DFT results

Cu<sub>2</sub>Nb<sub>8</sub>O<sub>21</sub> (C2/m)
functional: r2SCAN
formation enthalpy: -2.65 eV atom⁻¹

BaCaIr<sub>2</sub>Si<sub>2</sub> (P4mm)
functional: r2SCAN+rVV10
formation enthalpy: -0.82 eV atom⁻¹